Formula	Symmetry	Method	Remark	Result
AlMgBF$_8$	Cm, #8	PET-MAD-S 1.6+D3(BJ) (machine-learned potential)	-	cell volume per atom 12.6 Å³ per atom
V2GaC	P63/mmc	SevenNet-0 (machine-learned potential)	-	lowest zone-center optical phonon frequency (negative if imaginary) 63.20 1/cm
Be2Ge2PBiAs2	C2	LDA	doubtful: it includes the strain energy of another functional's geometry	ΔE$_{mix}$ vs. C2 Be$_2$Ge$_2$PAs$_3$ and C2 Be$_2$Ge$_2$PBi$_3$ 17.66 meV per atom
SrNaP	P$\bar{6}$2m, #189	GGA-PBEsol	-	ρ 3.162 g/cm3; mean nearest-neighbour distance 2.990 Å; lattice constant a 7.607 Å; cell length c 4.451 Å; ⟨d$_{NN}$⟩ (Sr site, 15-fold coordination) 3.519 Å